According to r2SCAN, triclinic Lu16O23(113) surface (No. 1) has a surface energy of 1.14 J/m².

According to r2SCAN, rhombohedral NaLiTlMgSbSe4(01-12) surface (No. 160) has a surface energy of 0.31 J/m².

According to r2SCAN, the (123) surface of Y3Pd3Ga8 (Immm) has a surface energy of 1.25 J/m².

At the r2SCAN+rVV10 level, the (131) surface of YSi3 (Cmcm) shows a surface energy of 1.14 J/m².

According to r2SCAN, a (11-1) slab of monoclinic potassium amide (KNH2) (No. 11) has a surface energy of 0.13 J/m².

According to r2SCAN+rVV10, orthorhombic Ni2SnAs(211) surface (No. 57) (non-spin-polarized) has a surface energy of 1.23 J/m².

According to r2SCAN+rVV10, a (3-1-21) slab of rhombohedral (XeF2)(TeF6) (No. 148) has a surface energy of 0.08 J/m².

According to r2SCAN, rhombohedral KSc(CO3)2(10-17) surface (No. 148) has a surface energy of 0.46 J/m².

At the r2SCAN level, cubic NaBaHfSbO6(110) surface (No. 216) shows a surface energy of 1.48 J/m².

According to r2SCAN, tetragonal TaAgAu(001) surface (No. 129) has a surface energy of 1.08 J/m².

According to r2SCAN, tetragonal CuPO3(110) surface (No. 82) has a surface energy of 0.32 J/m².

According to r2SCAN+rVV10, trigonal KSc2AsS2(0001) surface (No. 164) has a surface energy of 0.75 J/m².

According to r2SCAN+rVV10, triclinic ZnIn16Al14SiP32(01-1) surface (No. 1) has a surface energy of 0.99 J/m².

At the r2SCAN level, the (121) surface of Ba12PbZn12ZrS28 (I4/m) shows a surface energy of 0.51 J/m².

According to r2SCAN+rVV10, the (010) surface of Ca2MgTe3 (Cmc21) has a surface energy of 0.60 J/m².

At the r2SCAN level, orthorhombic Ni34Zn12N11(001) surface (No. 38) (non-spin-polarized) shows a surface energy of 0.65 J/m².

At the r2SCAN level, the (01-15) surface of Ti4CoBe3 (R-3m) shows a surface energy of 2.42 J/m².

At the r2SCAN level, the (101) surface of Lu2P3N7 (P-421m) shows a surface energy of 1.92 J/m².

According to r2SCAN, the (100) surface of Si16C15N (Pm) has a surface energy of 2.29 J/m².

At the r2SCAN level, monoclinic In3AsTe3(20-1) surface (No. 8) shows a surface energy of 0.37 J/m².

At the r2SCAN level, trigonal Ca4Nb2O9(10-14) surface (No. 165) shows a surface energy of 1.03 J/m².

At the r2SCAN level, orthorhombic ThWCoSi2(311) surface (No. 66) shows a surface energy of 1.74 J/m².

At the r2SCAN level, tetragonal Fe2Ga(201) surface (No. 123) shows a surface energy of 1.98 J/m².

At the r2SCAN level, a (210) slab of tetragonal rubidium niobate (RbNbO3) (No. 99) shows a surface energy of 0.79 J/m².

At the r2SCAN+rVV10 level, monoclinic CuNiPtTe3(001) surface (No. 12) (non-spin-polarized) shows a surface energy of 0.26 J/m².

At the r2SCAN+rVV10 level, the (011) surface of AcI3 (Cmcm) (remark: perhaps lowered by a distortion) shows a surface energy of 0.24 J/m².

According to r2SCAN, cubic Sc4Si3(411) surface (No. 220) has a surface energy of 1.63 J/m².

According to r2SCAN, tetragonal Ba3PtO4(001) surface (No. 139) has a surface energy of 0.76 J/m².

At the r2SCAN+rVV10 level, hexagonal AcAt3(10-10) surface (No. 176) shows a surface energy of 0.17 J/m².

At the r2SCAN level, ilmenite-type magnesium metastannate(10-17) surface shows a surface energy of 1.22 J/m².

According to r2SCAN, orthorhombic SrAu2SnSe4(001) surface (No. 20) has a surface energy of 0.30 J/m².

According to r2SCAN, triclinic Zn8FeGa3O9N3(100) surface (No. 1) has a surface energy of 1.29 J/m².